compound  symmetry  system  functional  remark  substitution energy [eV]
TaCoCuAl  F-43m  Ir<sub>Co</sub> center, 1 in 8  AM05  doubtful: it includes the strain energy of another functional's geometry  -0.60
Na<sub>3</sub>HgF<sub>6</sub>  R3  In<sub>Hg</sub> center, 1 in 4  DFT-HSE06  doubtful: it includes the strain energy of another functional's geometry  -7.30
Ag2GaAl4  R-3m  Cd substituting for Ag, 1 in 8  r²SCAN+SOC  doubtful: it includes the strain energy of another functional's geometry  0.50
SrScP  P4/nmm  S<sub>P</sub> center, 1 in 8  TM  doubtful: it includes the strain energy of another functional's geometry  -0.72
CdHgS<sub>2</sub>  R3m  Zn<sub>Hg</sub> center, 1 in 7  DFT (LDA)  doubtful: it includes the strain energy of another functional's geometry  -1.20
copper monoxide  I4/m  Fe<sub>Cu</sub> center, 1 in 16  DFT-PBEsol  doubtful  -0.96
RbTlS  P3m1  I<sub>S</sub> center, 1 in 9  DFT-PBEsol  doubtful  0.33
BeCd<sub>3</sub>Te<sub>4</sub>  P-43m  Ga<sub>Cd</sub> center, 1 in 12  PET-OMat-S (machine-learned potential)  -  0.76